Simulation summary

hydroxylated α-Al2O3 (0001) facet with bridge-bonded OH at a surface concentration of 15.3/nm², C atom (in C4H13AlNO; bonded to 2 H, N and C) of the adsorbed product of the step O-AlH2(NEtMe2)* + H2O → O-AlH(OH)(NEtMe2)* + H2 (earlier: AlH3(NEtMe2) binds at O-H and loses H as H2), coverage 0.73 per nm²; r2SCAN on r2SCAN+rVV10 geometries (remark: the product may have lower forms); initial-state Bader charge of C (no core hole): 0.37 e; QTAIM charge of C in the presence of the core hole, including the hole's charge: -0.78 e; gain in QTAIM electron population of the adsorbate due to the core hole (exaggerates the charge transfer): 0.09
adsorbate-free Ru (0001) facet, C atom (bonded to 4 C; C-C 1.52 to 1.54 Å) of intact adsorbed 2,2,6,6-tetramethyl-3,5-heptanedione (enol), coverage 0.63 per nm²; r2SCAN on r2SCAN+rVV10 geometries; initial-state Bader charge of C (no core hole): 0.11 e; QTAIM charge of C in the presence of the core hole, including the hole's charge: -0.98 e; gain in QTAIM electron population of the adsorbate due to the core hole (exaggerates the charge transfer): 0.60